Simulation summary

## hexagonal GaN, pair made of B incorporated on the Ga sublattice and the F interstitial, charge -1, C3v symmetry, local vibrational mode: the 7th highest of 7, in a phonon gap
r²SCAN results
remark: its lab check passed, but had no case like this
Δω_harm (¹¹B→¹⁰B at defect B): 2.5 cm-1
change in harmonic vibrational frequency upon ¹⁵N labeling of one ¹⁴N located 2.16 Å from the F of the defect: -1.5 cm-1

## HfZrO4 in Pc, monoclinic, pair made of Al incorporated on the Hf sublattice and Si incorporated on the Hf sublattice, polar orthorhombic phase, Hf and Zr in alternate (001) planes, charge -1, C1 symmetry, local vibrational mode: the 3rd highest of 3
r²SCAN results
remark: its lab check passed, but had no case like this
Δω_harm (²⁸Si→³⁰Si at defect Si): -11.0 cm-1
¹⁶O → ¹⁸O isotope shift of the harmonic frequency for an O atom 1.66 Å from the defect Si atom: -14.5 cm-1

## bixbyite In2O3, pair made of Si incorporated on the In sublattice and interstitial O, charge -1, C1 symmetry, local vibrational mode: the 4th highest of 6 found about its light atoms, mainly a stretch of O-Si
r²SCAN results
remark: its lab check passed, but had no case like this; further local modes may be missing
Δω_harm (²⁸Si→³⁰Si at defect Si): -4.2 cm-1
¹⁶O → ¹⁸O isotope shift of the harmonic frequency for an O atom 1.66 Å from the defect Si atom: -25.9 cm-1

## zinc-blende GaP in F-43m, N on P's site next to interstitial H, charge 0, C3v symmetry, local vibrational mode: the 4th highest of 4
r²SCAN results
harmonic frequency shift on replacing the defect's hydrogen with deuterium: -10.0 cm-1
ratio of harmonic wavenumbers before and after replacing the H atom in the defect with deuterium: 1.024
change in harmonic vibrational frequency on ¹⁵N labelling of the ¹⁴N atom of the defect: -9.9 cm-1

## zinc-blende SiC, pair made of a C-on-Si antisite and the H interstitial, 3C polytype, charge +1, C3v symmetry, local vibrational mode: the 4th highest of 4, mostly of atoms other than the defect's H and C, in a phonon gap
r²SCAN results
remark: its lab check passed, but had no case like this
change in harmonic wavenumber when the defect's carbon-12 atom is replaced by carbon-13: -1.1 cm-1

## hexagonal La2O3 in P-3m1, Hf on La's site next to N on O's site, charge +3, at a 4-fold site of O, C1 symmetry, local vibrational mode: the only one found about its light atoms, mainly a stretch of O-N
r²SCAN results
remark: its lab check passed, but had no case like this
change in harmonic vibrational frequency on ¹⁵N labelling of the ¹⁴N atom of the defect: -19.4 cm-1
¹⁶O → ¹⁸O isotope shift of the harmonic frequency for an O atom 1.37 Å from the defect N atom: -27.3 cm-1

## wurtzite ZnO in P63mc, Al on Zn's site next to Mg on Zn's site, charge +1, Cs symmetry, local vibrational mode: the 6th highest of 9, in a phonon gap
r²SCAN results
remark: its lab check passed, but had no case like this
Δω_harm (²⁴Mg → ²⁶Mg at the defect Mg): -3.8 cm-1

## rutile GeO2 in P42/mnm, N on O's site next to interstitial H, charge 0, Cs symmetry, local vibrational mode: the highest of 3, mainly a stretch of N-H
r²SCAN results
harmonic frequency shift on replacing the defect's hydrogen with deuterium: -923.1 cm-1
ratio of harmonic wavenumbers before and after replacing the H atom in the defect with deuterium: 1.371
change in harmonic vibrational frequency on ¹⁵N labelling of the ¹⁴N atom of the defect: -7.0 cm-1

## zinc-blende GaAs in F-43m, cubic, pair made of N incorporated on the As sublattice and S incorporated on the As sublattice, charge +1, Cs symmetry, local vibrational mode: the highest of 3
r²SCAN results
remark: the cell may be too small
change in harmonic vibrational frequency on ¹⁵N labelling of the ¹⁴N atom of the defect: -15.0 cm-1

## θ-Al2O3 in C2/m, Ga on Al's site next to interstitial H, charge +1, C1 symmetry, local vibrational mode: the 3rd highest of 3, a bend or wag of H across its bonds to O and O
r²SCAN results
harmonic frequency shift on replacing the defect's hydrogen with deuterium: -386.3 cm-1
ratio of harmonic wavenumbers before and after replacing the H atom in the defect with deuterium: 1.372

## cubic Y2O3 in Ia-3, cubic, pair made of Al incorporated on the Y sublattice and N incorporated on the O sublattice, charge +4, C1 symmetry, local vibrational mode: the 4th highest of 6, mainly a stretch of O-Al
r²SCAN results
remark: its lab check passed, but had no case like this
¹⁶O → ¹⁸O isotope shift of the harmonic frequency for an O atom 1.75 Å from the defect Al atom: -27.0 cm-1

## zinc-blende SiGe in F-43m, cubic, pair made of B incorporated on the Ge sublattice and a missing Si atom, an ordered alloy, charge 0, C3v symmetry, local vibrational mode: the highest of 3, 2-fold degenerate
r²SCAN results
remark: a nearby empty level may soften the modes too much; may depend on the cell's size and k-points
Δω_harm (¹¹B→¹⁰B at defect B): 26.5 cm-1

## zinc-blende InP in F-43m, O on P's site next to Si on In's site, charge +2, Cs symmetry, local vibrational mode: the 3rd highest of 7 found about its light atoms
r²SCAN results
remark: the defect has a further local mode, which wasn't calculated
harmonic wavenumber shift Δν on substituting ¹⁸O for ¹⁶O at the defect's oxygen site: -2.7 cm-1
Δω_harm (²⁸Si→³⁰Si at defect Si): -6.5 cm-1

## HfO2 in Pca21, Mg on Hf's site next to Si on Hf's site, charge -2, C1 symmetry, local vibrational mode: the highest of 2, mainly a stretch of O-Si
r²SCAN results
remark: its lab check passed, but had no case like this; the structure may be metastable in r2SCAN
Δω_harm (²⁸Si→³⁰Si at defect Si): -4.7 cm-1
¹⁶O → ¹⁸O isotope shift of the harmonic frequency for an O atom 1.68 Å from the defect Si atom: -31.3 cm-1